{"compound": "Fe3Co2", "space_group": "I4/mmm, No. 139", "system": "neutral Fe antisite on the Co site, Fe-rich limit, 25-atom supercell", "method": "SevenNet-l3i5 (machine-learned potential)", "formation energy E_f [eV]": 0.06}